DFT results

r2SCAN with HSE06 band edges predicts that Ni on Cu's site in monoclinic Cu2SiS3 in Cc (site 4a at 0 0.25 0.5, in the growth that favours it most) has a formation energy (E_F = E_g/2) of 1.03 eV.
r2SCAN with HSE06 band edges predicts that a vacancy on the S sublattice in sulvanite-type NbCu₃S₄ (at the chemical potential limit most favorable to the defect) has a formation energy (E_F = E_g/2) of 3.19 eV.
r2SCAN+rVV10 with HSE06 band edges predicts that antisite Zn on the Mg sublattice in ordered Mg₀.₅Zn₀.₅Se in I4̄2d, tetragonal (at the chemical potential limit most favorable to the defect) has a formation energy (E_F = E_g/2) of 0.00 eV.
r2SCAN with HSE06 band edges predicts that F replacing O in In₂BaO₄ in P2₁/c, monoclinic (at (0.09, 0.69, 0.45), Wyckoff 4e, for the growth condition that minimizes the defect's E_f) has a formation energy (E_F = E_g/2) of -0.61 eV.
r2SCAN with HSE06 band edges gives antisite Hg on the Cd sublattice in ordered Hg₀.₅Cd₀.₅O in C2/m, monoclinic (μ_i fixed by the host's decomposition phases) (remark: The perfect crystal gains by a distortion that a defect or a carrier set off in another calculation, so it is probably unstable at 0 K, and these numbers are for the undistorted form) a formation energy (E_F = E_g/2) of 0.63 eV.
r2SCAN with HSE06 band edges gives S on F's site in BaMgF4 in Cmc21 (site 4a at 0 0.08 0.55, in the growth that favours it most) (remark: further charges may be stable) a formation energy (E_F = E_g/2) of 2.39 eV.
r2SCAN with HSE06 band edges gives Fe replacing Li in HoLi₃Sb₂ in P3̄m1, trigonal (2d (1/3, 2/3, z) with z = 0.15, growth limit where the defect's ΔH_f is lowest) (remark: further charges may be stable) a formation energy (E_F = E_g/2) of 0.96 eV.
r2SCAN with HSE06 band edges predicts that a vacancy on the Cu sublattice in Cu₄SiP₈ in I4₁/a, tetragonal (at the chemical potential limit most favorable to the defect) (remark: further charges may be stable) has a formation energy (E_F = E_g/2) of 0.54 eV.